According to rigid-ion Morse (force field), ordered ZnSn0.5Ge0.5O3 in #146 (+1.5% (0001) biaxial strain) has an E_strained − E_unstrained of 5.880 meV/atom and an average in-plane stress (tensile positive) of 5.904 GPa.
According to PBEsol+D3(BJ), ordered In0.5Ga0.5AlO3 in #8 (+4.5% (010) biaxial strain) has a theoretical Eg of 2.15 eV.
According to DFT (LDA), a sheet of La2TeI2 has a work function of 4.02 eV.
According to rVV10, ordered Al0.5Ga0.5 in #123 (at 4 GPa) has a lowest optical phonon frequency at Γ (imaginary shown as negative) of 141.2 cm⁻¹.
At the PBE+D3(BJ) level, ordered W0.5Mo0.5SSe in #187 (+1.5% strain along the [1-100] axis, no transverse cell relaxation) shows an average nearest-neighbor distance ⟨dNN⟩ of 2.469 Å, a d_min(Mo–first shell) of 2.515 Å and a longest center-to-vertex distance in the Mo coordination polyhedron of 2.524 Å.
At the CHGNet 0.3.0 (machine-learned potential) level, Co2PdPtCu4 in P4mm shows a mean atomic volume of 12.6 A^3/atom.
At the revPBE level, ordered Ta0.5Nb0.5N in #187 (+1% (0001) biaxial strain) shows an electronic density of states near the Fermi level (within about 0.2 eV) of 0.199 states/eV per atom and an average Fermi velocity of 4.521 10⁵ m/s.
At the rSCAN level, MnP-type NiSi in Pnma (+2.4% biaxial strain in the (001) plane, other dimensions held) shows an electronic density of states near the Fermi level (within about 0.2 eV) of 0.244 states/eV per atom.
According to PET-OMat-S (machine-learned potential), MnNbSb2 in #164 has a stiffness matrix element C44 of 103.9 GPa, a Hill-averaged Poisson ratio of 0.257, a longitudinal sound speed in the polycrystalline material of 4.464 km s⁻¹, an aggregate shear-wave velocity VS of 2.552 km s⁻¹ and an elastic Debye temperature θD of 306.2 K.
According to SevenNet-0+D3(BJ) (machine-learned potential), MgMnS2 in P-4m2 has an elastic Debye temperature θD of 300.0 K.
According to revTPSS, Sc2Cd3SnO8 in #8 (+3% [001] uniaxial strain) has a reciprocal of the direction-averaged inverse hole effective mass of 3.904 m_0.
At the rev-vdW-DF2 level, a freestanding sheet of Re2VS4Se2 (ε_biax = +2% in plane) (remark: doubtful) shows a work function of 4.22 eV.
At the LAK level, VAl in #187 (with the lattice vectors of TiAl) shows an electronic density of states near the Fermi level (within about 0.2 eV) of 0.714 states/eV per atom and an average Fermi velocity of 3.282 10⁵ m/s.
According to DFT-PBE, tetracobalt nitride in #215 (remark: doubtful) has a magnetic moment per atom of 0.90 μ_B/atom.
At the DFT (LDA) level, ordered Si0.5Ge0.5 in #194 (+2.4% [11-20] uniaxial strain) shows an E_strained − E_unstrained of 5.397 meV/atom and a uniaxial stress (tension positive) of 3.398 GPa.
According to SevenNet-l3i5 (machine-learned potential), ZrNb2N3 in #12 has an E_f of -1.20 eV/atom.
At the DFT-PBEsol level, hexagonal close-packed titanium (remark: without LO-TO splitting) shows a top zone-centre optical mode of 193 cm⁻¹.
According to DFT-PBEsol, AuBe in #221 has a bulk elastic modulus of 167 GPa.
At the DFT-PBE level, Zn3CdF8 in Pm-3m shows a mean atomic volume of 11.7 A^3/atom.
At the DFT-PBEsol level, CaLu2CrO6 in #148 shows a theoretical density of 7.218 g/cc, an average nearest-neighbor distance ⟨dNN⟩ of 2.010 Å, a lattice constant a of 5.638 Å, a c of 13.49 Å and an average of the 6 shortest interatomic distances from the Lu site of 2.247 Å.
According to SevenNet-0 (machine-learned potential), LiRuN in #186 (+0.8% (0001) biaxial strain) (remark: without LO-TO splitting) has a top zone-centre optical mode of 409 cm⁻¹.
According to DFT-PBEsol, double perovskite cesium sodium lanthanum chloride has a theoretical smallest valence-to-conduction band gap at the same k-point of 4.993 eV.
According to DFT-PBE, Y2GeSiO7 in Cm has an average of the 6 shortest interatomic distances from the Y site of 2.287 Å.
At the DFT (r2SCAN) level, PtNi5 in C2/m (remark: doubtful: it includes the strain energy of another functional's geometry) shows an E_f of -0.05 eV/atom.
At the LAK level, CaZnO2 in P3m1 shows a mean atomic volume of 15.1 A^3/atom.
At the DFT (LDA) level, Pb2TiSnO6 in #225 shows a theoretical smallest valence-to-conduction band gap at the same k-point of 2.646 eV.
At the DFT (LDA) level, ordered Ga0.25Al0.75N in #215 shows an E_f of -1.53 eV/atom.
At the DFT-PBE level, NiO in Fm-3m (remark: not the ground state) shows a magnetic moment per atom of 0.97 μ_B/atom.
At the GFN1-xTB (tight binding) level, In2GaN3 in #8 shows a mean atomic volume of 15.7 A^3/atom.
At the SevenNet-l3i5 (machine-learned potential) level, ZrSi2Ge3 in #119 (remark: without LO-TO splitting) shows a top zone-centre optical mode of 369 cm⁻¹.
According to DFT (r2SCAN), Na13LiMn2O9 in P3 has a largest on-site spin moment of 4.380 Bohr magnetons.
According to DFT-PBEsol, HfTaNb2N4 in #10 has an electronic density of states near the Fermi level (within about 0.2 eV) of 0.383 states/eV per atom.